Calculated properties

1. gas-phase reaction PH2(vinyl) → PH3 + C2H2: transition-state theory on r2SCAN-D4//PBE0-D3(BJ) (remark: not checked against measurements) log10 of the high-pressure rate constant in s⁻¹ (200 °C) -21.0, log10 of the high-pressure rate constant in s⁻¹ (300 °C) -15.0, log10 of the high-pressure rate constant in s⁻¹ (400 °C) -10.8